Computed values

PBEsol+DMFT gives a neutral Nb interstitial in Y6TaNbO14 (C2/m) (44-atom cell) a largest lasting moment of a d shell in the paramagnet of 0.751 μB and a largest instantaneous moment of a d shell of 1.523 μB.